{"formula": "Al4Ga3AgSr2", "sg": "#115", "xc": "r²SCAN", "mean ε2 over 800–2500 nm (interband only, no Drude term)": 27}